1. C$_{21}$H$_{30}$AgF$_{6}$Sb (space group R3): r2SCAN+rVV10 formation energy -0.36 eV/atom
2. YIrP (space group P63/mmc): r2SCAN meta-GGA formation energy -1.32 eV/atom